compound; system; method; remark; Arrhenius activation energy of desorption of the gaseous product (250 °C) [eV]; log10 of the rate constant of desorption of the gaseous product in s⁻¹ (250 °C)
aminated monoclinic HfO2(001), with 3.8 bridging NH2 and 3.8 bridging OH per nm²; "reaction [C6H6N]* + HfCl4 → Cl* + [C6H6N]HfCl3 at a full inhibitor layer of aniline (bound by aniline + NH2* → C6H6N* + NH3; 3.8 per nm²), 1.06 nm² cell, gas at 10 Pa"; transition-state theory on rev-vdW-DF2//r2SCAN+rVV10; "not checked against measurements; in the adsorbed product the ligand only bridges to the surface; the slab has a lower form; with estimated vibrations"; 1.04; 9.3